DFT results

Within DFT (r2SCAN), Ti₂CaO₄ (Cmcm) is found to have a net magnetic moment μ of 0.00 μB per atom.
Ga₂GeSe (I4̄2d) was studied in hybrid DFT (HSE06), where its enthalpy of formation equals -0.35 eV atom⁻¹.
Within DFT (r2SCAN), Y4TeS2 (Cmcm) is found to have a shear modulus of 19 GPa and a tensile modulus of 54 GPa.
Within DFT (r2SCAN), Nd₂LiSi₂ (P4/mbm) is found to have an enthalpy of formation of -0.67 eV atom⁻¹.
Within DFT (r2SCAN), the (101̄2) surface of GaNbTi (P6₃/mmc) is found to have a work function Φ of 4.23 eV.
The (100) surface of Zn₈RhSi₇Sb₁₆ (I4̄) was studied in DFT (r2SCAN), where its surface formation energy equals 0.63 J m-2.
Sc3GeTe2 (Fddd) was studied in r2SCAN+rVV10, where its equilibrium crystal shape (ECS) elongation equals 1.01, its equilibrium crystal shape (ECS) flatness equals 1.01, its area fraction of the dominant facet family in the Wulff shape equals 66 %, its mean specific surface energy of the Wulff polyhedron equals 0.73 J m-2, its formation energy of a 5 nm nanoparticle equals -1.123 eV atom⁻¹ and its sphericity (Wulff construction) equals 0.81.
Within r2SCAN+rVV10, ferroelectric NbLiO₃ is found to have a ρ of 4.70 g/cm^3, a formation energy with respect to competing phases of -27 meV/atom and an energy of cohesion of 6.21 eV atom⁻¹. Experiment gives NbLiO3 (R3c) a density of 4.7 g/cm³ (point group 3m, single crystal).
Within DFT (r2SCAN), a neutral N vacancy in ZrHf₄N₆ (Cmcm) is found to have a change in net magnetic moment per vacancy of 0.00 μ_B.
Within PET-MAD, by classical dynamics, Ti2CdC (P63/mmc) (temperature: 1600) is found to have an average linear CTE (300–1600 K, MD with a universal MLIP) of 12.0 ppm/K.
Within hybrid DFT (HSE06), Nb₃InO₉ (C2/c) is found to have a calculated min. direct gap of 5.34 eV.
Within r2SCAN+rVV10, antiperovskite AlY₃C is found to have an atomic volume of 23.2 Å³/atom.
The (0001) surface of PbSb2O6-type CaSb2O6 (P-31m) was studied in r2SCAN+rVV10 (remark: may be polar), where its surface formation energy equals 2.37 J m-2.
The (0001) surface of Cu₄KAs₂ (R3̄m) was studied in the study of adsorption in HSE06+D4 (starting from r2SCAN's structures), where its H* adsorption energy ΔE_ads (hybrid DFT, HSE06+D4) equals 0.42 eV, its CO adsorption energy (HSE06+D4) equals -0.37 eV and its HSE06+D4 adsorption energy difference ΔE_H* − ΔE_CO* equals 0.79 eV.
A neutral Sr vacancy in AgSrGe₂ (Pnma) was studied in DFT (r2SCAN), where its change in net magnetic moment per vacancy equals 0.00 μ_B.
The (010) surface of Zr₃GeN (Cmcm) (slab: large) was studied in RPBE, where its E_ads(H) from RPBE equals -0.82 eV.